Simulation summary

With HSE, we obtain for a Ca substitutional on Y (CaY) in cubic strontium yttrium oxide (space group Fd-3m, no. 227) (site fraction 1/8) a substitution energy of 5.17 eV.
With r2SCAN+rVV10, we obtain for a Nb substitutional on Pt (NbPt) in rhombohedral Sn3PtS7Te (space group R3m, no. 160) (site fraction 1/4) a substitution energy of -1.62 eV.
Calculations on a neutral S-on-Se antisite in Ba2Cu2SSe2 (space group C2/m) (28-atom cell, from the pure elements) with PBEsol+D3(BJ) (remark: doubtful: it includes the strain energy of another functional's geometry) yield a formation energy of -0.20 eV.
Calculations on Si substituting for Ga in In2GaSe3 (space group C2/m) (1 in 6) with HSE06+D3(BJ) (remark: doubtful: it includes the strain energy of another functional's geometry) yield a substitution energy of 1.91 eV.
With BEEF-vdW, we obtain for the (100) face of tetragonal Nb2Pd (space group I4/mcm, no. 140) (12.6-Å-thick slab) a work function of 4.29 eV.
With HSE, we obtain for the (010) face of orthorhombic zinc selenide (space group Pmmn, no. 59) (12.3-Å-thick slab) an ionization potential of 6.23 eV. Experiment gives ZnSe (F-43m) an ionisation energy of 6.82 eV (vacuum-cleaved surface).
With PET-OMat-S (machine-learned potential), we obtain for ScRuPtSn (space group I-4m2) a volume of 17.1 Å³/atom.
Calculations on the (100) face of tetragonal PbSn4S5 (space group I4, no. 79) (18.3-Å-thick slab) with GGA-PBEsol yield an electron affinity of 3.55 eV.
Calculations on a Rh substitutional on Cu (RhCu) in cubic copper(I) tetracyanoborate (space group P-43m, no. 215) (site fraction 1/4) with optPBE-vdW yield a theoretical widest gap near the Fermi level of 2.234 eV and a theoretical gap between filled and empty levels of 2.234 eV.
With GGA-PBEsol, we obtain for a Si substitutional on B (SiB) (site 2 of 2) in orthorhombic NiB4O7 (space group Cmcm, no. 63) (site fraction 1/16) a net spin moment of the cell of 7 μB and a largest spin moment on one atom of 1.486 μB.
Calculations on tetragonal YScIn2N4 (space group P4mm, no. 99) with GGA-PBEsol yield a volume of 12.7 Å³/atom.
With HSE, we obtain for tetragonal MnAlSi (space group I4mm, no. 107) a theoretical band gap of 2.05 eV.
With MS0, we obtain for the (100) face of tetragonal KNaLaNbO5 (space group P4/nmm, no. 129) (11.5-Å-thick slab) (remark: doubtful: it includes the strain energy of another functional's geometry) a surface energy of 0.81 J/m2.
With r²SCAN, we obtain for a (110)-oriented film of GdHg (roughly 13 angstroms thick) a density of states within about 0.2 eV of the Fermi level of 0.718 states/eV per atom, a spin polarisation near the Fermi level of 23.88 % and a largest spin moment on one atom of 7.493 μB.
With GGA-PBEsol, we obtain for neutral antisite Co on the Y sublattice (CoY) in cubic YMnCo4 (space group F-43m, no. 216) (periodic cell with 24 atoms) (remark: doubtful) a net spin moment of the cell of 39.53 μB.
Calculations on a neutral Te vacancy (VTe) in monoclinic TeAsI (space group P21/m, no. 11) (periodic cell with 24 atoms) with r2SCAN+D3(BJ) yield a mean outward shift of the defect site's first shell of neighbours of -0.176 Å and a largest shift of a host atom of 0.605 Å.